Simulation summary

1. wurtzite AlN (space group P63mc), As on N's site, neutral, averaged over directions: PBEsol (partly with r2SCAN force constants) + T-matrix and Boltzmann transport (remark: the same calculation in r2SCAN missed its lab check) lattice thermal conductivity at 300 K for a defect concentration of 1 × 10¹⁷ cm⁻³ 311 W/(m·K), lattice thermal conductivity at 300 K for a defect concentration of 1 × 10¹⁸ cm⁻³ 298 W/(m·K), phonon thermal conductivity at 300 K and a defect density of 1 × 10¹⁹ cm⁻³ 239 W/(m·K), κph (T = 300 K, N_def = 1 × 10²⁰ cm⁻³) 120 W/(m·K), κ_lat(300 K) at a defect concentration of 1×10²¹ cm⁻³ 38.1 W/(m·K)
2. diamond-cubic Ge (space group Fd-3m), interstitial Cu, charge +1, no free-carrier scattering: r2SCAN + T-matrix and Boltzmann transport (remark: this method missed its lab check on dopants that give free carriers; rough, as an atom is too loosely held to be harmonic) lattice thermal conductivity at 300 K for a defect concentration of 1 × 10¹⁷ cm⁻³ 60.3 W/(m·K), lattice thermal conductivity at 300 K for a defect concentration of 1 × 10¹⁸ cm⁻³ 59.9 W/(m·K), phonon thermal conductivity at 300 K and a defect density of 1 × 10¹⁹ cm⁻³ 57.1 W/(m·K), κph (T = 300 K, N_def = 1 × 10²⁰ cm⁻³) 43.7 W/(m·K), κ_lat(300 K) at a defect concentration of 1×10²¹ cm⁻³ 21.5 W/(m·K)